Computed values

[PBE0-D3(BJ)//ωB97X-D3(BJ)] gaseous RhO(Me-amd)(CO)2, Me-amd: N,N'-dimethylacetamidinate (remark: a species has a lower, rearranged form): triplet energy relative to the singlet state = 3.7 kJ/mol